{"compound": "CsThAu₄", "space_group": "P6/mmm", "method": "r2SCAN meta-GGA", "density [g/cm³]": 10.94, "energy above competing phases [meV/atom]": 15, "cohesive energy [eV/atom]": 3.96, "states at Fermi level [per eV per atom]": 0.58}
{"compound": "Sr₃O₂(CN₂)", "space_group": "P-3m1", "method": "r2SCAN meta-GGA", "density [g/cm³]": 4.12, "energy above competing phases [meV/atom]": 26, "cohesive energy [eV/atom]": 5.49}
{"compound": "MgTeO₄", "space_group": "Cmmm", "method": "r²SCAN+rVV10", "density-of-states mass of the electrons [mₑ]": 0.33, "electron mass in the lightest direction [mₑ]": 0.27, "electron mass in the heaviest direction [mₑ]": 0.50, "electrons' distance to the next band at their edge [eV]": 2.60, "density-of-states mass of the holes [mₑ]": 1.61, "hole mass in the lightest direction [mₑ]": 1.21}
{"compound": "Rb₂Au₃", "space_group": "Immm", "method": "r²SCAN+rVV10, for the best-conducting or the mean polarisation", "energy of the lowest plasmon for the best-conducting or the mean polarisation [eV]": 6.62}